Computed values

When NH3 on Ru(0001) with 2.0 preadsorbed CH2CHCHCH2 per nm² (simulation cell of 1.02 nm² in the surface plane) is calculated with rev-vdW-DF2, the nearest-neighbour N_ads–Ru_surf distance is 2.22 angstrom and the longest intra-adsorbate N-H bond length is 1.03 angstrom.